Simulation summary

Task: estimate the r2SCAN+rVV10 result for a surface O atom (bonded to 3 Al, and to Al of the adsorbate; level with the adsorbate-free surface's top heavy atom; one of 3 alike) beside reacted AlEt3 (split into C2H5Al (on O) and 2 × C2H5 (on Al)) on clean (0001) face of Al₂O₃ in the alpha phase (θ = 0.73 nm⁻²) (remark: other products may be lower).
Answer: shortest bond length O-Al 1.89 Å, longest bond length O-Al 2.08 Å and bond length O-Al (to the adsorbate) 1.86 Å